Calculated properties

LiNbRhGa (F-43m) / r2SCAN / lattice constant a: 6.102 Å / density: 7.966 g/cm³ / mean distance to the nearest neighbour: 2.642 Å
Mg2La2Pd (I4/mmm), -1.5% biaxial strain in the (001) plane / HSE06 (remark: doubtful) / energy relative to the unstrained cell: 2.629 meV/atom
Al4BAs3Sb2 (R3m), at 0.5 GPa / PBEsol (remark: without LO-TO splitting) / highest zone-center phonon frequency: 604 cm⁻¹
BiSbSeTe2 (P2/m) / PET-OMAD-S+D3(BJ) (machine-learned potential) / lowest optical phonon at the zone centre (negative if imaginary): 47.94 cm⁻¹
NiRb2Br5 (I4mm) / HSE06 / largest spin moment on one atom: 1.146 μB
pyrite-type GeN2 (Pa-3), at 20 GPa / r2SCAN / computed band gap: 3.66 eV
Sn3CuSr (I4mm) / OFR2 / density of states within about 0.2 eV of the Fermi level: 0.277 states/eV per atom
ordered MgP0.5Sb1.5 (Cmc21) / HSE06 / mean electron effective mass: 0.42 electron masses